Calculated properties

clean NiSi(010) surface (indexed in Pnma with b as the shortest axis), surface Ni atom (bonded to 5 Si, and to Mo of the adsorbate; level with the adsorbate-free surface's top heavy atom) beside reacted Mo(CO)6 (split into C5MoO5 (on Ni and Si) and CO (on Ni)), coverage 0.89 per nm² / r2SCAN ΔSCF on r2SCAN+rVV10 geometries (remark: its lab check passed, but had no case like this; the thin slab distorts; the surface is metastable, as it has a lower form; other products may be lower) / Ni 2p3/2 chemical shift referenced to the substrate's own Ni 2p3/2 line -0.96 eV / initial-state component of the Ni 2p3/2 binding energy shift with respect to the substrate line -0.76 eV / final-state contribution to the Ni 2p3/2 core-level shift relative to the substrate peak -0.20 eV